Simulation summary

Compound; Symmetry; Case; Theory; Remark; Result
monoclinic ZrO2; P21/c; interstitial Zr, charge -1, spin 1/2, about C1 symmetry, nucleus: Zr with 7 O at 2.10 to 2.36 Å and 1 Zr at 2.63 Å, 5.11 Å from the atom with the most spin; DD-PBE0 on HSE06 geometries; not checked against measurements; quadrupole coupling eQVzz/h of ⁹¹Zr 43.3 MHz
quartz (SiO2); No. 154; tin–sulfur complex (Sn_Si–S_O), charge 0, atom: Sn with 3 O at 1.92 to 1.94 Å and 1 S at 2.31 Å, part of the defect; HSE06 ΔSCF on r2SCAN geometries; such values missed their lab check, which had only other elements; core-level Sn 3d binding-energy shift (relative to Sn on Si's site at charge 0) -0.34 eV
gaseous nacnac; -; name: the neutral radical of the N,N'-dimethyl-2,4-pentanediiminato ligand; B2GP-PLYP-D3(BJ)//ωB97X-D3(BJ); "not checked against measurements; spin-contaminated"; "vertical ionization energy 7.52 eV; adiabatic ionization energy (the cation is rearranged) 4.25 eV; vertical electron affinity 1.44 eV; anion vertical detachment energy 2.03 eV"
wurtzite-structure Ga0.75Sc0.25N with 8.33% of its cation sites occupied by In; -; stress-free, Ga32Sc12In4N48 SQS supercell, one configuration; LDA; not checked against measurements; "static permittivity perpendicular to c (at fixed strain) 10.85; static permittivity along c (at fixed strain) 13.03"
gaseous MnBr; -; name: manganese monobromide; ωB97M-V without VV10//ωB97X-D3(BJ); not checked against measurements; mean static electronic polarizability 10.3 Å³
the gas-phase reaction SnH3(tBu) → SnH2 + isobutane; -; -; PBE0-D3(BJ); -; "magnitude of the transition state's imaginary frequency 935 cm-1; Sn-H distance in the transition state (breaking bond) 1.691 Å; Sn-C distance in the transition state (breaking bond) 2.620 Å; C-H distance in the transition state (forming bond) 1.888 Å"
theta-TaN; P-6m2; C on N's site; RPBE; not checked against measurements; "lowest principal value of the elastic dipole (positive if it expands the crystal) 2.0 eV; middle principal value of the elastic dipole (positive if it expands the crystal) 3.5 eV; highest principal value of the elastic dipole (positive if it expands the crystal) 3.5 eV"
the gas-phase dissociative ionization e⁻ + PF5 → PF4 + F⁺ + 2 e⁻; -; -; ωB97M-V//ωB97X-D3(BJ); not checked against measurements; thermochemical threshold energy at 0 K 23.00 eV
initially bare amorphous HfO2 surface after substitution of 2 F for each of 5.0 O atoms per nm²; -; 1.20 nm² supercell; r2SCAN+rVV10; "a rebuilt layer, which a real surface needn't reach; one patch of a glass that a learned potential made"; shift of the vacuum level from the unmodified surface (against the potential deep in the slab) 0.78 eV
the gas-phase reaction BMe2(iPr) → BMe2 + iPr; -; -; ωB97M-V//PBE0-D3(BJ); not checked against measurements; "bond dissociation enthalpy at 298 K 405.8 kJ/mol; Gibbs energy of reaction at 298 K and 1 bar 349 kJ/mol; Gibbs energy of reaction at 500 K and 1 bar 309 kJ/mol; Gibbs energy of reaction at 700 K and 1 bar 270 kJ/mol"
amorphous form of Ga2O3; -; "O atom (bonded to 3 Ga; 3.29 Å from the defect) (the lower in coupling of 2 such) at interstitial H (charge -1; as a hydroxyl; nearest metals Ga at 2.2 Å, Ga at 2.7 Å, Ga at 3.0 Å, Ga at 3.2 Å and Ga at 3.3 Å)"; LAK on r2SCAN geometries; "such values missed their lab check; a learned potential made the glass; metals trap two of the electrons, and in HSE06 such forms are almost never as stable as charge +1; includes a lasting rearrangement of the glass"; quadrupole coupling C_Q of ¹⁷O 5.59 MHz
N-doped amorphous In-Ga-O (one N_O, In:Ga = 3:1); -; O site, d(O–In) = 2.13, 2.21, 2.31, 2.64 Å in the pristine structure; r²SCAN; "a learned potential made the glass; not checked against measurements, and a related check on crystals missed; one site in one model"; "reaction energy of filling the O vacancy (negative if favourable) (from ½N2, charge 0 when empty and -1 when filled, Fermi level at the conduction band minimum) 0.92 eV; reaction energy of filling the O vacancy (negative if favourable) (from ½N2, charge +2 when empty and -1 when filled, Fermi level at the conduction band minimum) 2.42 eV"
D022 Al3Ta; -; J ∥ [1-10] on (111), single crystal, diffuse surfaces with p = 0, Strukturbericht D0_22; r2SCAN + a Boltzmann size-effect model; "not checked against measurements; its bulk resistivity comes from a calculation that missed its lab check"; "thin-film resistivity at 295 K (5 nm thick) 81.8 μΩ cm; thin-film resistivity at 295 K (10 nm thick) 55.8 μΩ cm; thin-film resistivity at 295 K (20 nm thick) 40.6 μΩ cm"
InGaZnO4; No. 10; phosphorus-for-oxygen substitution (P_O), Ga and Zn ordered in rows, charge +2, spin 1/2, on the O site with 2 Ga and 2 Zn at a mean 2.03 Å, about C1 symmetry, nucleus: O with 1 P at 1.61 Å and 1 In at 2.20 Å, 1.61 Å from the atom with the most spin; r2SCAN on HSE06 geometries; "this charge is never the stable one; the sign means little, as η is near 1"; quadrupole coupling eQVzz/h of ¹⁷O -6.25 MHz
H2 interstitial in amorphous In-Ga oxide with a cation ratio of In:Ga = 1:1; -; mean over sites beside voids; DD-PBE0 + transition-state theory with r2SCAN prefactors; "a learned potential made the glass; not checked against measurements"; "log10 of the lowest-barrier hop's rate per second (charge 0, from H2 to one H on metal and a hydroxyl, at 100 °C) 4.9; log10 of the lowest-barrier hop's rate per second (charge 0, from H2 to one H on metal and a hydroxyl, at 250 °C) 7.0; log10 of the lowest-barrier hop's rate per second (charge 0, from H2 to one H on metal and a hydroxyl, at 400 °C) 8.1"
3C-SiC; -; carbon divacancy (V_C–V_C), lowest-energy structure taken separately for each charge; HSE06; not checked against measurements; "relaxation volume (charge +1, Fermi level at the valence band top) -3.2 Å³; relaxation volume (charge +1, Fermi level at the conduction band bottom) -3.6 Å³; slope of the formation energy with tensile biaxial strain in the (001) plane (charge +1, Fermi level at the valence band top, minimum over orientations) 34 meV/%; slope of the formation energy with tensile biaxial strain in the (001) plane (charge +1, Fermi level at the valence band top, maximum over orientations) 75 meV/%; slope of the formation energy with tensile strain under uniaxial stress along [110] (charge +1, Fermi level at the valence band top, minimum over orientations) -94 meV/%; slope of the formation energy with tensile strain under uniaxial stress along [110] (charge +1, Fermi level at the valence band top, maximum over orientations) 173 meV/%"
amorphous InZnO_x (In/Zn = 2/1); -; "O atom (bonded to 2 In and 2 Zn; 1.87 Å from the defect) at an O vacancy (charge +2; the missing O was bonded to 1 In and 3 Zn; nearest metals Zn at 2.0 Å, Zn at 2.0 Å, Zn at 2.3 Å, In at 2.7 Å and In at 3.3 Å)"; HSE06 on r2SCAN geometries; "such values missed their lab check; a learned potential made the glass"; quadrupole coupling C_Q of ¹⁷O 2.30 MHz
rock salt AlN; -; at the equilibrium lattice parameters; r2SCAN+rVV10; -; lattice constant a 4.034 Å
β-Si3N4(0001) with 6.0 Si-H and 6.0 NH per nm²; -; -; PBEsol ΔSCF on r2SCAN+rVV10 geometries; its lab check passed, but had no case like this; "core-level Si 2p3/2 binding energy (interior line, about 3 Å deep, from the vacuum level, calibrated to one measured line) 105.51 eV; core-level N 1s binding energy (interior line, about 3 Å deep, from the vacuum level, calibrated to one measured line) 401.62 eV"
reaction NbH3Cp2* → NbH3(Cp)* + (Cp)* on Si-terminated NbSi2(10-12); -; -; optB88-vdW//rev-vdW-DF2; the same calculation in rev-vdW-DF2 missed its lab check; "activation barrier from the adsorbed reactant 0.44 eV; energy of the transition state relative to the gas-phase reactant -1.11 eV"
In-Ga-Zn oxide (amorphous, 2:3:1 metal atomic ratio); -; Ga atom (bonded to 5 O at 1.86 to 2.13 Å), pristine, quenched model 1; r2SCAN with semicore states; "such values missed their lab check; a learned potential made the glass"; quadrupole coupling C_Q of ⁷¹Ga -23.2 MHz
Ir(CH2CHCH2)(CO)3(ads) → Ir(CH2CHCH)(CO)3(ads) + H(ads) on IrAl(110) with mixed Al/Ir termination; -; -; RPBE//rev-vdW-DF2; this method puts whole depositions too far uphill; reaction energy (each species adsorbed separately) 0.10 eV
Ni(CH2CHCH)(ads) on NiAl(110) with Al/Ni termination; -; -; rev-vdW-DF2; -; "shortest bond from adsorbate Ni to surface Ni 2.33 Å; shortest bond from adsorbate Ni to surface Al 2.37 Å; shortest bond from adsorbate C to surface Al 1.98 Å; shortest bond from adsorbate C to surface Ni 2.04 Å; longest C-H bond length within the adsorbate 1.14 Å; longest Ni-C bond length within the adsorbate 2.12 Å"
gaseous HfCpCl3; -; name: trichloro(cyclopentadienyl)hafnium; binary-encounter-Bethe (BEB) theory on Hartree-Fock orbitals with an ωB97M-V threshold; "not checked against measurements; Hartree-Fock's electronic state may differ from DFT's"; "total electron-impact ionization cross section at 70 eV 22.5 Å²; total electron-impact ionization cross section at 100 eV 21.9 Å²; total electron-impact ionization cross section at 200 eV 17.2 Å²; total electron-impact ionization cross section at 500 eV 10.0 Å²; total electron-impact ionization cross section at 1000 eV 6.08 Å²"